Q: What does TASK on r2SCAN geometries give for ZnO (P63mc) at a doping level of 1.2×10²¹ cm⁻³ (2.78% substitution of Zn by Ti) (periodic dopants in charge state q = 0, undoped lattice parameters from r2SCAN, w/o SOC) (remark: not checked against measurements; dopant states pin the Fermi level, so the carrier count is an estimate)?
A: The mean energy of the second-lowest minority-spin Ti d level in the conduction band (above the valence band edge) is 4.14 eV, the bottom of the second-lowest minority-spin Ti d level in the conduction band (above the valence band edge) is 4.08 eV, the top of the second-lowest minority-spin Ti d level in the conduction band (above the valence band edge) is 4.38 eV, the filling of the second-lowest minority-spin Ti d level in the conduction band is 0.0 % and the share on Ti of the second-lowest minority-spin Ti d level in the conduction band is 79 %.

Task: estimate the LAK on r2SCAN geometries result for Ti-doped InGaZnO4 (R3m, 25% of In sites substituted, 3.1×10²¹ cm⁻³) (crystalline, separate Ga and Zn layers, periodic dopants (q = 0), undoped r2SCAN cell, w/o SOC) (remark: not checked against measurements; dopant states pin the Fermi level, so the carrier count is an estimate).
Answer: mean energy of the second-lowest minority-spin Ti d level in the conduction band (above the valence band edge) 5.27 eV, bottom of the second-lowest minority-spin Ti d level in the conduction band (above the valence band edge) 4.12 eV, top of the second-lowest minority-spin Ti d level in the conduction band (above the valence band edge) 7.43 eV, filling of the second-lowest minority-spin Ti d level in the conduction band 0.0 % and share on Ti of the second-lowest minority-spin Ti d level in the conduction band 60 %